Al_In + F near the interface of amorphous HfO2 on amorphous In2O3, 0.3 Å into the a-In2O3 from interface 1 by HSE06 (remark: one site in one model; its depth differs with its charge; not checked against measurements) -> Eb(F) at constant q = 0 (vs. free F atom, Eb > 0 means bound) 1.86 eV
O vacancy with added F near the interface of monoclinic HfO2(001) on amorphous SiO2, defect depth 5.9 Å from interface 1, host m-HfO2 by HISS (remark: one site in one model; not checked against measurements) -> Eb(F) at constant q = +1 (vs. free F atom, Eb > 0 means bound) 7.22 eV, Eb(F) at constant q = 0 (vs. free F atom, Eb > 0 means bound) 5.70 eV, Eb(F) at constant q = -1 (vs. free F atom, Eb > 0 means bound) 5.53 eV, binding energy (positive if bound) relative to a free F atom (Fermi level at the VBM of monoclinic HfO2) 3.08 eV, binding energy (positive if bound) relative to a free F atom (Fermi level at mid-gap of monoclinic HfO2) 6.34 eV, binding energy (positive if bound) relative to a free F atom (Fermi level at the CBM of monoclinic HfO2) 5.40 eV